DFT results

r2SCAN predicts that a (100)-oriented surface of calcium rhodium cobalt phosphide (CaRhCoP2) (I-4m2, tetragonal) (3.9 Å thick film) has a D(E) averaged from about 0.2 eV below to about 0.2 eV above EF of 0.659 states/eV per atom and a maximum spin magnetic moment on a single atom of 0.001 μ_B. PBEsol gives a (10-10)-oriented surface of U-Ni compound UNi2 (P63/mmc, hexagonal) (12.6 Å thick film) a D(E) averaged from about 0.2 eV below to about 0.2 eV above EF of 1.834 states/eV per atom and a spin polarisation near the Fermi level of 38.45 %. r²SCAN+SOC predicts that a (110)-oriented surface of yttrium aluminum carbide (YAlC) (Cmcm, orthorhombic) (9.7 Å thick film) has a D(E) averaged from about 0.2 eV below to about 0.2 eV above EF of 0.491 states/eV per atom. PBEsol predicts that a (110)-oriented surface of Ta-W-Mo compound TaW2Mo4 (I4mm, tetragonal) (4.5 Å thick film) has a D(E) averaged from about 0.2 eV below to about 0.2 eV above EF of 1.169 states/eV per atom. SG4 predicts that a (10-10)-oriented surface of Ca-Pt-Sn compound CaPtSn (P-62m, hexagonal) (12.7 Å thick film) has a D(E) averaged from about 0.2 eV below to about 0.2 eV above EF of 0.505 states/eV per atom. MS-PBEl predicts that a slab cut parallel to the (311) plane of Yb-Al compound YbAl3 (about 8 Å thick, with lead in place of the outermost aluminum) has a D(E) averaged from about 0.2 eV below to about 0.2 eV above EF of 0.528 states/eV per atom. r²SCAN+SOC predicts that a (11-20)-oriented surface of barium strontium rhodium germanide (BaSrRhGe) (R3m, rhombohedral) (4.3 Å thick film) (remark: doubtful) has a D(E) averaged from about 0.2 eV below to about 0.2 eV above EF of 0.795 states/eV per atom. r2SCAN gives strontium manganese iridium phosphide (SrMnIrP2) (I-4m2, tetragonal) a D(E) averaged from about 0.2 eV below to about 0.2 eV above EF of 0.503 states/eV per atom. PBEsol gives the (110) surface of WCo2Al (P4/mmm) (9.6 Å film) a D(E) averaged from about 0.2 eV below to about 0.2 eV above EF of 0.785 states/eV per atom. MS-PBEl predicts that a slab cut parallel to the (100) plane of hafnium rhodium silicide (HfRhSi) (about 13 Å thick, with niobium in place of the outermost hafnium) has a D(E) averaged from about 0.2 eV below to about 0.2 eV above EF of 0.541 states/eV per atom, a spin polarisation near the Fermi level of 10.01 % and a maximum spin magnetic moment on a single atom of 0.486 μ_B. BEEF-vdW predicts that a (100)-oriented surface of hafnium niobium titanium carbide (Hf2Nb3TiC6) (C2/m, monoclinic) (9.5 Å thick film) (remark: doubtful) has a D(E) averaged from about 0.2 eV below to about 0.2 eV above EF of 0.454 states/eV per atom. mBEEF gives zirconium tantalum carbide (ZrTaC2) (Pmmn, orthorhombic) a D(E) averaged from about 0.2 eV below to about 0.2 eV above EF of 0.264 states/eV per atom. rVV10 gives NbSeTe (R3m, rhombohedral) a D(E) averaged from about 0.2 eV below to about 0.2 eV above EF of 1.050 states/eV per atom, an average Fermi velocity of 1.991 10⁵ m/s, a G_VRH of 22.74 GPa, an isotropic Young's modulus in the Voigt–Reuss–Hill (VRH) scheme of 57.76 GPa, a C11 of 114.3 GPa and a C12 of 37.37 GPa. SOGGA gives a (11-20)-oriented surface of Sc-Pd-Sn compound Sc2Pd3Sn2 (R3m, rhombohedral) (11.3 Å thick film) a D(E) averaged from about 0.2 eV below to about 0.2 eV above EF of 0.677 states/eV per atom. r2SCAN gives a (100)-oriented surface of strontium gold copper silicide (SrAuCuSi2) (I-4m2, tetragonal) (4.2 Å thick film) a D(E) averaged from about 0.2 eV below to about 0.2 eV above EF of 0.515 states/eV per atom. N12 gives a (100)-oriented surface of ScGeSe (P4/nmm, tetragonal) (5.5 Å thick film) (remark: doubtful) a D(E) averaged from about 0.2 eV below to about 0.2 eV above EF of 0.375 states/eV per atom.